Calculated properties

monoclinic ZrO2 (P21/c), Al on Zr's site next to Si on Zr's site, charge 0, spin 1/2, about C1 symmetry, nucleus: O with 1 O at 2.12 Å and 3 Zr at 2.16 to 2.22 Å, with the most spin | HSE06 (remark: a lower, rearranged state exists) | ¹⁷O A$_{iso}$: -83.6 MHz | anisotropic part b of the ¹⁷O hyperfine interaction (A∥ = a$_{iso}$ + 2b): -91.8 MHz | ¹⁷O NQCC: -8.23 MHz | electric field gradient asymmetry parameter: 0.10 | spin density integrated over the atom's Voronoi cell: 0.571 electrons | s-orbital spin population in the atom's PAW sphere: 0.014 electrons